DFT results

## tetragonal ScPd7As2 in I4/mmm, (100) facet, d_slab = 4.0 Å
HSE06 results
theoretical band gap E_g: 0.00 eV

## hexagonal Ca3SeC3 in P-6m2, (11-20) facet, d_slab = 8.1 Å
sX-LDA results
theoretical minimum direct band gap: 1.035 eV

## NiAuIn2, film, in (11-20) orientation,, ~8 Å thick, outermost In replaced by Sn
GGA-PBEsol results
average nearest-neighbor distance ⟨d_NN⟩: 2.560 Å
thickness t measured between outermost atomic centres: 6.217 Å
nearest-neighbor distance between a substituted site and the rest of the film: 2.512 Å

## rhombohedral RuCo6 in R-3, (10-11) facet, d_slab = 8.3 Å
HSE06 results
remark: doubtful: it includes the strain energy of another functional's geometry
E_surf: 2.16 J/m^2